DFT results

With DFT-PBEsol, we obtain for GdPd2Ge2 (Fmmm) a volume per atom of 18.0 Å³/atom. Calculations on SbSeO (C2) with MACE-MPA-0+D3(BJ) (machine-learned potential) (remark: doubtful: it relaxed to a cell whose proportions differ from the given one's by over 8%) yield a volume per atom of 20.2 Å³/atom.